When a C atom (in a molecule with no bond to the surface; bonded to O and W; one of 6 alike) of intact adsorbed W(CO)6 on a-Al2O3 (7.2 OH/nm²) (surface coverage 0.90 nm⁻²) is calculated with HSE06 ΔSCF on r²SCAN+rVV10 geometries (remark: its lab check passed, but had no case like this; one small patch, and a learned potential made the glass; the surface is metastable, as it has a lower form; a bond of the surface opens), the C 1s binding energy (referenced to the vacuum level of the adsorbate-free surface, calibrated to one measured line) is 292.93 eV.
When a C atom (in C6H16HfN2; bonded to 3 H and C; one of 2 alike) of the adsorbed product of the step O-H* + O-Hf(NEtMe)3* → (O)2Hf(NEtMe)2* + HNEtMe (earlier: Hf(NEtMe)4 binds at O-H and loses NEtMe as HNEtMe) on a-Ta2O5 (4.7 OH/nm²) (surface coverage 0.79 nm⁻²) is calculated with HSE06 ΔSCF on r²SCAN+rVV10 geometries (remark: its lab check passed, but had no case like this; one small patch, and a learned potential made the glass; the surface is metastable, as it has a lower form; the product may have lower forms), the C 1s binding energy (referenced to the vacuum level of the adsorbate-free surface, calibrated to one measured line) is 289.44 eV.
When a C atom (bonded to H, C and N, and to Ta of the surface; one of 2 alike) of intact adsorbed pyrrole on clean, distorted cubic TaN(100) surface (surface coverage 0.65 nm⁻²) is calculated with PBEsol ΔSCF on r²SCAN+rVV10 geometries (remark: its lab check passed, but had no case like this; the thin slab distorts; the surface is metastable, as it has a lower form; the slab is probably too thin, so it may be 0.4 eV off), the C 1s binding energy (referenced to the Fermi level, calibrated to one measured line) is 285.05 eV.
We ran r²SCAN ΔSCF on r²SCAN+rVV10 geometries on a C atom (in C16H40N4Ta, which has no bond to the surface; bonded to 2 H, N and C; one of 6 alike) of reacted Ta(NtBu)(NEt2)3 (turned into C16H40N4Ta (with H from the slab, with no bond to the surface)) on β-Si3N4(0001) slab terminated by 6.0 OH and 6.0 NH per square nanometer of surface (surface coverage 0.67 nm⁻²) (remark: its lab check passed, but had no case like this; the surface is metastable, as it has a lower form; other products may be lower) and found that its C 1s binding energy (referenced to the vacuum level of the adsorbate-free surface, calibrated to one measured line) is 291.64 eV.
When a C atom (bonded to 2 H, N and C; one of 2 alike) of intact adsorbed HNEt2 on adsorbate-free Mo(110) (surface coverage 0.89 nm⁻²) is calculated with PBEsol ΔSCF on r²SCAN+rVV10 geometries (remark: its lab check passed, but had no case like this), the C 1s binding energy (referenced to the Fermi level, calibrated to one measured line) is 285.94 eV.
When a C atom (in C5H5Co; bonded to H, 2 C and Co; one of 5 alike) of the adsorbed product of the step O-H* + CoCp2 → O-Co(C5H5)* + CpH on hydroxylated m-HfO2(-111) with terminal and bridging OH coverages of 2.3 and 2.3 nm⁻² (surface coverage 0.76 nm⁻²) is calculated with HSE06 ΔSCF on r²SCAN+rVV10 geometries (remark: its lab check passed, but had no case like this; the product may have lower forms; less sure, as electrons probably drifted into a level that the hole pulls down; functionals disagree widely), the C 1s binding energy (referenced to the vacuum level of the adsorbate-free surface, calibrated to one measured line) is 289.37 eV.
When a C atom (in C2H2; bonded to H and C, and to Si of the surface; one of 2 alike) of reacted C2H2 (inserted into a surface Si-Si bond) on Si(100)-(2×1) with every dimer capped by one OH and one H, the OH groups aligned on one side of the row (surface coverage 0.85 nm⁻²) is calculated with PBEsol ΔSCF on r²SCAN+rVV10 geometries (remark: the surface is metastable, as it has a lower form; other products may be lower; less sure, as electrons probably drifted into a level that the hole pulls down), the C 1s binding energy (referenced to the vacuum level of the adsorbate-free surface, calibrated to one measured line) is 288.24 eV.
We ran PBEsol ΔSCF on r²SCAN+rVV10 geometries on a C atom (in C4H13HfN2O; bonded to 3 H and N; one of 4 alike) of the adsorbed product of the step O-Hf(NMe2)3* + H2O → O-Hf(NMe2)2(OH)* + HNMe2 (earlier: Hf(NMe2)4 binds at O-H and loses NMe2 as HNMe2) on a-InGaZnO4 (6.9 OH/nm²) (surface coverage 0.86 nm⁻²) (remark: its lab check passed, but had no case like this; one small patch, and a learned potential made the glass; the surface is metastable, as it has a lower form; the product may have lower forms) and found that its C 1s binding energy (referenced to the vacuum level of the adsorbate-free surface, calibrated to one measured line) is 290.50 eV.
We ran PBEsol ΔSCF on r²SCAN+rVV10 geometries on a C atom (bonded to 3 H and S) of intact adsorbed MeSH on pristine (-111) facet of m-ZrO2 (surface coverage 0.75 nm⁻²) (remark: its lab check passed, but had no case like this; at best metastable, as a reacted form is lower) and found that its C 1s binding energy (referenced to the vacuum level of the adsorbate-free surface, calibrated to one measured line) is 290.80 eV.
We ran RPBE ΔSCF on r²SCAN+rVV10 geometries on a C atom (bonded to H, 2 C and Mo; C-C 1.39 to 1.42 Å, C-Mo 2.42 Å; one of 5 alike) of intact adsorbed Mo(C6H6)2 on adsorbate-free W(110) (surface coverage 0.88 nm⁻²) (remark: its lab check passed, but had no case like this; partly dissociated, with a bond stretched by over 18%; a charge-transfer final state, so the main line may lie higher) and found that its C 1s binding energy (referenced to the Fermi level, calibrated to one measured line) is 284.99 eV.
When a C atom (in C3H9OSi; bonded to 3 H and C) of the adsorbed product of the step O-H* + SiHMe(OEt)2 → O-SiHMe(OEt)* + EtOH on a-SiO2 (4.1 OH/nm²) (surface coverage 0.69 nm⁻²) is calculated with r²SCAN ΔSCF on r²SCAN+rVV10 geometries (remark: its lab check passed, but had no case like this; one small patch, and a learned potential made the glass; the surface is metastable, as it has a lower form; the product may have lower forms), the C 1s binding energy (referenced to the vacuum level of the adsorbate-free surface, calibrated to one measured line) is 290.47 eV.
When a C atom (bonded to O and 2 C, and to 2 Ta of the surface) of intact adsorbed acetylacetone (enol) on adsorbate-free Ta(110) (surface coverage 0.81 nm⁻²) is calculated with RPBE ΔSCF on r²SCAN+rVV10 geometries (remark: its lab check passed, but had no case like this), the C 1s binding energy (referenced to the Fermi level, calibrated to one measured line) is 285.76 eV.
When a C atom (bonded to H and 2 C, and to Ru of the surface; C-C 1.43 to 1.46 Å, C-surface Ru 2.22 Å) of intact adsorbed Ru(acac)3 on adsorbate-free Ru(0001) (surface coverage 0.63 nm⁻²) is calculated with RPBE ΔSCF on r²SCAN+rVV10 geometries (remark: its lab check passed, but had no case like this; partly dissociated, with a bond stretched by over 18%), the C 1s binding energy (referenced to the Fermi level, calibrated to one measured line) is 284.02 eV.
When a C atom (in C9H17N2Zr; bonded to H, 2 C and Zr; one of 5 alike) of the adsorbed product of the step ZrCp(NMe2)3 → Zr(C5H5)(NMe2)2* + NMe2* on bare Ge(100), with buckled dimers (p(2×2)) (coverage 0.78 per nm²) is calculated with HSE06 ΔSCF on r²SCAN+rVV10 geometries (remark: its lab check passed, but had no case like this; the product may have lower forms; less sure, as electrons probably drifted into a level that the hole pulls down), the C 1s binding energy (referenced to the vacuum level of the adsorbate-free surface, calibrated to one measured line) is 290.04 eV.
We ran r²SCAN ΔSCF on r²SCAN+rVV10 geometries on a C atom (bonded to 3 H and O) of intact adsorbed MeOH on AlN(0001), with three F for every four top Al atoms (coverage 1.00 per nm²) (remark: its lab check passed, but had no case like this; the slab has an unscreened polarization field; the slab's own field lowers the top's lines by roughly 0.55 eV against the substrate's; a bond of the surface opens) and found that its C 1s binding energy (referenced to the vacuum level of the adsorbate-free surface, calibrated to one measured line) is 292.71 eV.
We ran HSE06 ΔSCF on r²SCAN+rVV10 geometries on a C atom (in C2H5Zn; bonded to 3 H and C) of reacted ZnEt2 (split into C2H5Zn (on C and Si) and C2H5 (on Si)) on bare 4H-SiC(11-20) (coverage 0.93 per nm²) (remark: its lab check passed, but had no case like this; other products may be lower) and found that its C 1s binding energy (referenced to the vacuum level of the adsorbate-free surface, calibrated to one measured line) is 290.25 eV and its EB(C 1s) − EB(substrate C 1s) is 2.35 eV.